compound  case  functional  remark  ¹⁷O NMR quadrupolar coupling parameter C_Q [MHz]
amorphous InGaZnO4 (cooled at 3 K/ps)  O atom (bonded to 2 In and 1 Ga; to 2 In, 1 Ga and 1 Zn without the defect; 2.46 Å from the defect) at an O vacancy holding one H (charge +1; as H on metal; the missing O was bonded to 2 In, 1 Ga and 1 Zn; nearest metals In at 2.1 Å, Zn at 2.2 Å, Ga at 2.2 Å, In at 2.8 Å and Ga at 3.3 Å)  LAK on r2SCAN geometries  such values missed their lab check; a learned potential made the glass; includes a lasting rearrangement of the glass  -3.00